HSE06//r2SCAN+rVV10 run on Cl-substituted hydroxylated MgO(111) (13.1 bridging OH/nm² before substitution, 13.1 OH/nm² replaced), removal of one surface atom as MgCl2(g), 0.92 nm² cell (remark: not checked against measurements; a rebuilt layer, which a real surface needn't reach; an upper bound) finished: energy of removal at the most favourable site found, using surface ligands where any are needed = 2.51 eV
harmonic transition-state theory on r2SCAN+rVV10//rev-vdW-DF2 run on reaction Mo((CH3)3CN)(NH2)* → Mo((CH3)3CN)* + NH2* on Mo/N-terminated β-Mo2N(001) (remark: the same calculation in rev-vdW-DF2 missed its lab check on barriers; the program warned about an electronic state) finished: log10(kf/s⁻¹) at 200 °C = -2.1, log10(kf/s⁻¹) at 300 °C = 0.6, log10(kf/s⁻¹) at 400 °C = 2.5, log10 of the reverse rate constant in s⁻¹ at 300 °C, per site at unit coverages = 11.4
LC-ωPBE-D3(BJ)/SMD//B3LYP-D4 run on the aqueous cleavage of the Y-O bond of Y(OH)2(H2O)-OSi(OH)3 (a cluster model of a silicate of Y) by OH⁻, 3 further explicit waters, etchant at 1 mol/L, hydrolysis (remark: this method missed its lab check; includes the metal's uptake of water; the metal may hold too few waters; forms with a further bridge, which can be much lower, were left out) finished: G(reactant complex) − G(separated reactants) at 25 °C = -49.4 kJ/mol, ΔG(separated reactants → TS) at 25 °C for Y–O rupture = -16.4 kJ/mol, Gibbs free energy of the product complex relative to the separated reactants at 25 °C = -19.2 kJ/mol
DFT (r2SCAN) run on rutile GeO2, Ce atom occupying a Ge lattice site finished: number of unpaired electrons (q = +1) = 1, number of unpaired electrons (q = 0) = 0.0